Computed values

Formula & Symmetry & Case & Theory & Density of states within about 0.2 eV of the Fermi level [states/eV per atom] \\
\hline
monoclinic HfNbSe$_{2}$Te$_{2}$ & C2/m & +0.5% biaxial strain parallel to (100) & HSE06 & 0.317 \\
Hf3Pd2Al3 & P-62m & on the lattice of Hf3Pd2In3 & PBEsol & 0.613 \\